{"compound": "RbRuS2", "space_group": "C2/c", "method": "PBEsol+DMFT", "highest long-lived on-site d-electron moment in the paramagnetic (PM) phase [μ_B]": 0.330, "maximum instantaneous local moment of a d shell [μ_B]": 1.627, "quasiparticle mass enhancement factor m*/mb": 1.209}
{"compound": "Fe2Pt2PdNi2", "space_group": "No. 12", "system": "-0.5% [001] uniaxial strain", "method": "PBEsol+DMFT", "highest long-lived on-site d-electron moment in the paramagnetic (PM) phase [μ_B]": 2.570, "maximum instantaneous local moment of a d shell [μ_B]": 2.800}
{"compound": "HfNbSe2Te2", "space_group": "No. 156", "method": "PBEsol+DMFT", "highest long-lived on-site d-electron moment in the paramagnetic (PM) phase [μ_B]": 0.270, "maximum instantaneous local moment of a d shell [μ_B]": 1.765, "quasiparticle mass enhancement factor m*/mb": 1.170}
{"compound": "Hf6MnAs2", "space_group": "No. 189", "method": "PBEsol+DMFT", "highest long-lived on-site d-electron moment in the paramagnetic (PM) phase [μ_B]": 0.753, "maximum instantaneous local moment of a d shell [μ_B]": 2.077, "quasiparticle mass enhancement factor m*/mb": 1.229}